When InAl3P3As (space group Amm2) (at 0.5 GPa) is calculated with PBEsol+D3, the calculated minimum vertical band gap is 1.071 eV.

When the calcium mercury phosphide Ca2HgP2 (space group #139) is calculated with PET-OMat-S (machine-learned potential), the lowest ω_opt(Γ) (< 0 if imaginary) is 55.48 cm⁻¹.

When the hafnium platinum sulfide HfPtS4 (space group #164) is calculated with DFT (PBEsol), the calculated E_g is 0.67 eV.

When MgSc2Ir (space group P4/mmm) is calculated with DFT (PBEsol), the density of states within about 0.2 eV of the Fermi energy is 0.628 states/eV per atom, the ħω_p (directional average) is 4.312 eV, the Drude plasma frequency for light polarized in the basal plane is 4.074 eV, the ħω_p,c is 4.752 eV, the ρ_0λ averaged over transport directions is 13.63 10⁻¹⁶ Ω m² and the bulk resistivity × MFP, basal plane is 14.48 10⁻¹⁶ Ω m².